Computed values

Formula, Space group, measured, Functional, Remark, Result
Cl3 F1 Ni1 Tl2, No. 71, -, DFT-HSE06, -, magnitude of the largest Ni magnetic moment within atomic spheres 1.69 Bohr magnetons
Cu5 F14 Sr2, No. 15, -, DFT-HSE06, -, magnitude of the largest Cu magnetic moment within atomic spheres 0.82 Bohr magnetons
CeAc2CoO6, P21/c, -, DFT-HSE06, -, magnitude of the largest Co magnetic moment within atomic spheres 2.65 Bohr magnetons
Cr1 Mg1 O7 P2, No. 5, -, DFT-HSE06, -, magnitude of the largest Cr magnetic moment within atomic spheres 3.22 Bohr magnetons
Ca2 Fe1 Mg1 O6, No. 12, -, DFT-HSE06, -, magnitude of the largest Fe magnetic moment within atomic spheres 2.50 Bohr magnetons; magnitude of the largest O magnetic moment within atomic spheres 0.20 Bohr magnetons
Co3 Hg2 O8, No. 2, -, DFT-HSE06, -, magnitude of the largest Co magnetic moment within atomic spheres 0.98 Bohr magnetons; magnitude of the largest O magnetic moment within atomic spheres 0.14 Bohr magnetons
F1 Fe1 O1, No. 31, "F1 Fe1 O1 (P42/mnm): ordered moment 4.8 μB (for Fe, 4.2 K)", DFT-HSE06, -, magnitude of the largest Fe magnetic moment within atomic spheres 3.91 Bohr magnetons; magnitude of the largest O magnetic moment within atomic spheres 0.12 Bohr magnetons
TiH2I3, P63/mmc, -, DFT-HSE06, -, magnitude of the largest Ti magnetic moment within atomic spheres 0.86 Bohr magnetons
Bi1 Cd1 Fe1 O4, No. 63, -, DFT-HSE06, -, magnitude of the largest Fe magnetic moment within atomic spheres 3.77 Bohr magnetons; magnitude of the largest O magnetic moment within atomic spheres 0.17 Bohr magnetons
Ca1 F12 Mn3 Tl4, No. 229, -, DFT-HSE06, -, magnitude of the largest Mn magnetic moment within atomic spheres 4.23 Bohr magnetons
Br3 Cl1 Cu1 Rb2, No. 71, -, DFT-HSE06, -, magnitude of the largest Cu magnetic moment within atomic spheres 0.62 Bohr magnetons
Ca3 O12 Tb1 Ti4, No. 6, -, DFT-HSE06, 4f moments left out, magnitude of the largest Ti magnetic moment within atomic spheres 0.19 Bohr magnetons
Co2 O6 Sb1 Sc1, No. 146, -, DFT-HSE06, -, magnitude of the largest Co magnetic moment within atomic spheres 2.59 Bohr magnetons
Ba3 Co1 O5, No. 140, -, DFT-HSE06, -, magnitude of the largest Co magnetic moment within atomic spheres 3.05 Bohr magnetons; magnitude of the largest O magnetic moment within atomic spheres 0.38 Bohr magnetons
B1 Co1 Ni2 O5, No. 55, -, DFT-HSE06, -, magnitude of the largest Ni magnetic moment within atomic spheres 1.70 Bohr magnetons; magnitude of the largest O magnetic moment within atomic spheres 0.11 Bohr magnetons
Br8 Cd1 Tl2 U1, No. 10, -, DFT-HSE06, -, magnitude of the largest U magnetic moment within atomic spheres 1.94 Bohr magnetons
Ag3 Cl8 Mg1, No. 12, -, DFT-HSE06, -, magnitude of the largest Ag magnetic moment within atomic spheres 0.42 Bohr magnetons; magnitude of the largest Cl magnetic moment within atomic spheres 0.25 Bohr magnetons
K1 O6 Pt3, No. 65, -, DFT-HSE06, -, magnitude of the largest O magnetic moment within atomic spheres 0.24 Bohr magnetons; magnitude of the largest Pt magnetic moment within atomic spheres 0.12 Bohr magnetons
K2Cu(SeO4)2·6H2O, P21/c, -, DFT-HSE06, -, magnitude of the largest Cu magnetic moment within atomic spheres 0.80 Bohr magnetons
Cl6 Cr1 Li1 Rb2, No. 164, -, DFT-HSE06, -, magnitude of the largest Cr magnetic moment within atomic spheres 2.76 Bohr magnetons
Cr3 F12 Na1 Tl2, No. 12, -, DFT-HSE06, -, magnitude of the largest Cr magnetic moment within atomic spheres 2.40 Bohr magnetons
F12 Hg3 Rb2 Zn1, No. 166, -, DFT-HSE06, -, magnitude of the largest Hg magnetic moment within atomic spheres 0.20 Bohr magnetons; magnitude of the largest F magnetic moment within atomic spheres 0.12 Bohr magnetons
Ag1 Ba1 Fe1 Gd1 O5, No. 99, -, DFT-HSE06, -, magnitude of the largest Gd magnetic moment within atomic spheres 6.91 Bohr magnetons; magnitude of the largest Fe magnetic moment within atomic spheres 3.73 Bohr magnetons; magnitude of the largest Ag magnetic moment within atomic spheres 0.33 Bohr magnetons; magnitude of the largest O magnetic moment within atomic spheres 0.26 Bohr magnetons
MgVF5, C2/c, -, DFT-HSE06, -, magnitude of the largest V magnetic moment within atomic spheres 1.52 Bohr magnetons